Calculated properties

HSE06 ΔSCF on r²SCAN+rVV10 geometries predicts that a surface Al atom (bonded to 3 N, and to C of the adsorbate; 1.8 Å below the adsorbate-free surface's top heavy atom) beside intact adsorbed CO on (0001) surface of AlN with three fluorine atoms for every four outermost aluminum atoms (surface coverage 1.00 nm⁻²) (remark: its lab check passed, but had no case like this; the slab has an unscreened polarization field; the slab's own field lowers the top's lines by roughly 0.55 eV against the substrate's; a bond of the surface opens) has an Al 2p3/2 binding energy shift relative to the substrate peak of 0.49 eV.